* KAs (001) [P212121] with a MnF2 (110) [P42/mnm] overlayer: r2SCAN+rVV10 with HSE06 band edges valence band offset of the film with respect to the substrate -3.05 eV, conduction band offset of the film with respect to the substrate 0.422 eV
* GeTe (11-20) [R3m] with a CaO (100) [Fm-3m] overlayer: r2SCAN+rVV10 with HSE06 band edges valence band offset of the film with respect to the substrate -2.11 eV, conduction band offset of the film with respect to the substrate 2.49 eV
* ZnTe (110) [F-43m] with a LiI (110) [Fm-3m] overlayer, lattice match 2: r2SCAN+rVV10 with HSE06 band edges valence band offset of the film with respect to the substrate -1.40 eV, conduction band offset of the film with respect to the substrate 1.53 eV
* Ba2NF (10-14) [R-3m] with an InGaAs2 (100) [P-4m2] [zincblende (110)] overlayer: r2SCAN+rVV10 with HSE06 band edges valence band offset of the film with respect to the substrate 0.456 eV, conduction band offset of the film with respect to the substrate -0.824 eV
* TiO2 (101) [P42/mnm] with a MgF2 (101) [P42/mnm] overlayer, lattice match 3: r2SCAN+rVV10 with HSE06 band edges valence band offset of the film with respect to the substrate -2.98 eV, conduction band offset of the film with respect to the substrate 3.27 eV
* CaTe (100) [Fm-3m] with a KCl (100) [Fm-3m] overlayer: r2SCAN+rVV10 with HSE06 band edges valence band offset of the film with respect to the substrate -4.30 eV, conduction band offset of the film with respect to the substrate 0.266 eV
* Sb2Te2Se (0001) [R-3m] with a HfO2 (100) [Pca21] overlayer: r2SCAN+rVV10 with HSE06 band edges valence band offset of the film with respect to the substrate -3.26 eV, conduction band offset of the film with respect to the substrate 2.57 eV
* Ge (110) [Fd-3m] with a BAsO4 (100) [I-4] overlayer: r2SCAN+rVV10 with HSE06 band edges valence band offset of the film with respect to the substrate -5.48 eV, conduction band offset of the film with respect to the substrate 0.591 eV